{"formula": "α-cristobalite SiO2(101) surface with a single-silanol density of 4.9 nm⁻²", "case": "reaction O-AlMe(OiPr)* + OH → O-Al(OH)(OiPr)* + Me (ligand's substitution by a radical; following O-H* + AlMe2(OiPr) → O-AlMe(OiPr)* + CH4; the grafted Al is bonded to one O and one OH of the surface), lateral cell area of 1.63 nm²", "xc": "transition-state theory on rev-vdW-DF2//r2SCAN+rVV10", "remark": "not checked against measurements; a barrierless path may exist; an electron probably moves on adsorption; the saddle may be that of another motion; the surface has already gained unpaired spins", "log₁₀ of the first-order rate constant for reaction from the adsorbed state, in s⁻¹, at 100 °C": 7.4, "log₁₀ of the first-order rate constant for reaction from the adsorbed state, in s⁻¹, at 200 °C": 8.5, "log₁₀ of the first-order rate constant for reaction from the adsorbed state, in s⁻¹, at 300 °C": 9.2, "log₁₀ of the first-order rate constant for reaction from the adsorbed state, in s⁻¹, at 400 °C": 9.7}
{"formula": "adsorbate-free β-Si3N4(0001)", "case": "etch step CHF3(g) → CHF (on 1 N) + 2 F (each on 1 Si), with the surface's Si-N parted, and Si-N and Si-N formed (CHF3 breaking its C-F bond), 1.50 nm² slab model", "xc": "transition-state theory on r2SCAN+rVV10", "remark": "not checked against measurements; the surface is metastable, as it has a lower form", "log₁₀[k(25 °C)/s⁻¹] for crossing the barrier from the path's starting point": 10.4, "log₁₀[k(250 °C)/s⁻¹] for crossing the barrier from the path's starting point": 11.5, "log₁₀[k(600 °C)/s⁻¹] for crossing the barrier from the path's starting point": 12.0}
{"formula": "OH- and H-passivated Si(100)-2×1 with one of each per dimer, lined up on opposite sides of the dimer row", "case": "reaction O-H* + ZrCp(NMe2)3 → O-Zr(C5H5)(NMe2)2* + HNMe2 (first ligand exchange), lateral cell size 1.18 nm²", "xc": "transition-state theory on r2SCAN+rVV10", "remark": "this method missed its lab check on barriers; a barrierless path may exist; the saddle may be that of another motion", "log₁₀ of the barrier-crossing rate constant (s⁻¹) from an intermediate at 100 °C": 11.7, "log₁₀ of the barrier-crossing rate constant (s⁻¹) from an intermediate at 200 °C": 11.9, "log₁₀ of the barrier-crossing rate constant (s⁻¹) from an intermediate at 300 °C": 12.1, "log₁₀ of the barrier-crossing rate constant (s⁻¹) from an intermediate at 400 °C": 12.1}
{"formula": "hydroxylated α-Al2O3(0001) with 15.3 bridging OH per nm²", "case": "reaction O-H* + O-Mg(OH)* → (O)2Mg* + H2O (condensation; following O-H* + MgCp2 → O-Mg(C5H5)* + CpH and then O-Mg(C5H5)* + H2O → O-Mg(OH)* + CpH; the grafted Mg is bonded to one O and two OH of the surface), lateral cell size 1.37 nm²", "xc": "transition-state theory on r2SCAN+rVV10", "remark": "not checked against measurements; the products lie above the transition state", "log₁₀ k at 100 °C (barrier crossing, k in s⁻¹)": 9.8, "log₁₀ k at 200 °C (barrier crossing, k in s⁻¹)": 10.4, "log₁₀ k at 300 °C (barrier crossing, k in s⁻¹)": 10.8, "log₁₀ k at 400 °C (barrier crossing, k in s⁻¹)": 11.1}
{"formula": "H-terminated Ge(100)-(2×1) (one H per dimer atom)", "case": "etch step (*Ge)2(*GeH)GeH + HF(g) + H2O(g) → (*Ge)2GeHF + *GeH2 + H2O(g) (HF breaking the Ge-Ge dimer bond, with H2O as the proton's relay), 1.28 nm² slab model", "xc": "transition-state theory on rev-vdW-DF2//r2SCAN+rVV10", "remark": "r2SCAN+rVV10 missed its lab check on barriers", "base-10 logarithm of the first-order rate constant in s⁻¹ for reaction of the adsorbed reactant at 250 °C": 0.1, "base-10 logarithm of the first-order rate constant in s⁻¹ for reaction of the adsorbed reactant at 600 °C": 5.1}